DFT results

r2SCAN+rVV10 with HSE06 band edges predicts that trigonal Pr2O3(0001) with a rhombohedral Ba3Nb2O8(0001) overlayer (remark: 4f levels left out) has a valence band lineup (Ba3Nb2O8 measured from Pr2O3) of -0.755 eV and a conduction band lineup (Ba3Nb2O8 measured from Pr2O3) of 0.239 eV.
r2SCAN+rVV10 with HSE06 band edges gives α-Cr2O3(01-12) with a wurtzite-derived Zn2PN3(100) overlayer a valence band lineup (Zn2PN3 measured from Cr2O3) of 0.246 eV and a conduction band lineup (Zn2PN3 measured from Cr2O3) of -0.0866 eV.